Computed values

r²SCAN run on Pd₆CuSb (space group C2/m), (312̄) surface finished: surface energy = 1.31 J/m2
r²SCAN run on CsCl-type RhGa, (210) surface finished: surface energy = 1.52 J/m2